At the HSE06 level, Ta_Hf-La_Hf in orthorhombic HfO2 in Pca21, No. 29 (charge -1, spin 1/2, about C1 symmetry, nucleus: La with 8 O at 2.21 to 2.89 Å, part of the defect, 3.57 Å from the atom with the most spin) (remark: hardly checked against measurements for such a metal; the electron may be partly the host's own; the isotropic part lacks core polarization) shows a principal ¹³⁹La hyperfine value (smallest in size) of -7.12 MHz, a principal ¹³⁹La hyperfine value (middle in size) of -9.88 MHz and a principal ¹³⁹La hyperfine value (largest in size) of -10.2 MHz.
At the HSE06 level, Si_La-Ge_La in hexagonal La2O3 in P-3m1, No. 164 (charge +1, spin 1/2, about C1 symmetry, nucleus: La with 7 O at 2.33 to 2.76 Å, 3.44 Å from the atom with the most spin, mean of 2 alike) (remark: this charge is never the stable one; the isotropic part lacks core polarization) shows a principal ¹³⁹La hyperfine value (smallest in size) of 14.1 MHz, a principal ¹³⁹La hyperfine value (middle in size) of 15.7 MHz and a principal ¹³⁹La hyperfine value (largest in size) of 20.8 MHz.
According to HSE06, La on Zr's site next to a vacancy of O in HfZrO4 in Pc (polar orthorhombic phase, Hf and Zr in alternate (001) planes, charge 0, spin 1/2, on the O site with 1 Hf and 2 Zr at a mean 2.11 Å, about C1 symmetry, nucleus: La with 7 O at 2.30 to 2.81 Å, part of the defect, 3.71 Å from the atom with the most spin) (remark: the isotropic part lacks core polarization) has a principal ¹³⁹La hyperfine value (smallest in size) of 333 MHz, a principal ¹³⁹La hyperfine value (middle in size) of 336 MHz and a principal ¹³⁹La hyperfine value (largest in size) of 463 MHz.